## Ca$_{4}$YN$_{3}$ (R$\bar{3}$m)
r²SCAN results
magnetic moment per atom: 0.0 μ_B/atom

## RbGeTe$_{2}$ (I$\bar{4}$2m)
r²SCAN+rVV10 results
magnetic moment per atom: 0.0 μ_B/atom

## Mg$_{2}$TiAlB$_{8}$ (P6/mmm)
r²SCAN results
magnetic moment per atom: 0.0 μ_B/atom

## Y$_{2}$NiRh (Fm$\bar{3}$m)
r²SCAN results
magnetic moment per atom: 0.0 μ_B/atom

## Tl$_{2}$Ti$_{2}$O$_{7}$ (P2$_{1}$2$_{1}$2$_{1}$)
r²SCAN results
magnetic moment per atom: 0.0 μ_B/atom

## CuAl$_{4}$ (I4/m)
r²SCAN results
magnetic moment per atom: 0.0 μ_B/atom

## Ti$_{2}$GaB (P6$_{3}$/mmc)
PBEsol results
magnetic moment per atom: 0.0 μ_B/atom

## HfBi6Te2 (P-3m1)
r²SCAN+D4 results
magnetic moment per atom: 0.0 μ_B/atom

## zincblende SnC
HSE06+D3 results
magnetic moment per atom: 0.0 μ_B/atom

## MgZnF$_{4}$ (I$\bar{4}$m2)
r²SCAN results
magnetic moment per atom: 0.0 μ_B/atom

## Mg$_{3}$Rh$_{3}$In (R$\bar{3}$m)
r²SCAN results
magnetic moment per atom: 0.0 μ_B/atom

## Mo2MnB2 (P4/mbm)
r²SCAN results
magnetic moment per atom: 0.0 μ_B/atom

## SiBCP (R3m)
r²SCAN results
magnetic moment per atom: 0.0 μ_B/atom

## La$_{3}$Au$_{3}$BiSb$_{3}$ (C2)
HSE06 results
magnetic moment per atom: 0.0 μ_B/atom

## PtInSb (F-43m)
r²SCAN+rVV10 results
magnetic moment per atom: 0.0 μ_B/atom

## CsLiBe$_{2}$I$_{4}$Cl$_{2}$ (P1)
r²SCAN+rVV10 results
magnetic moment per atom: 0.0 μ_B/atom

## TaNb$_{2}$O$_{6}$ (P4$_{2}$/mnm)
r²SCAN results
magnetic moment per atom: 0.0 μ_B/atom

## SiC (Pbca)
HSE06 results
magnetic moment per atom: 0.0 μ_B/atom

## pyrite-type MgTe$_{2}$ (Pa$\bar{3}$)
HSEsol results
magnetic moment per atom: 0.0 μ_B/atom

## LiLuZn$_{2}$Te$_{4}$ (R3m)
r²SCAN+rVV10 results
magnetic moment per atom: 0.0 μ_B/atom

## HfAs (R3m)
r²SCAN+rVV10 results
magnetic moment per atom: 0.0 μ_B/atom

## BaSnO$_{2}$ (P2$_{1}$/c)
r²SCAN results
magnetic moment per atom: 0.0 μ_B/atom

## RuPdAs6 (Pn-3)
r²SCAN results
magnetic moment per atom: 0.0 μ_B/atom

## SnSb$_{2}$Te$_{4}$ (P6$_{3}$mc)
r²SCAN+rVV10 results
magnetic moment per atom: 0.0 μ_B/atom